At the r2SCAN level, Ge6HfTi8V [I-42m] shows a formation energy from the elements of -0.68 eV per atom.
According to r2SCAN, Cr substituting for Ca in CaF2 [Fm-3m] (1 in 8) has an energy of substitution of 5.29 eV.
At the HSE06 level, a neutral Ga vacancy (4-fold site) in Ba2Pt4Ga3Sb [C222] (30-atom cell, from the pure elements) (remark: doubtful: it includes the strain energy of another functional's geometry) shows an E_form of 1.12 eV.
At the HSE06 level, lanthanum on the tantalum site in cubic Laves phase Co2Ta (1 in 8) (remark: doubtful: the run may have ended in a false, metastable or unconverged electronic or spin state) shows an energy of substitution of 0.81 eV.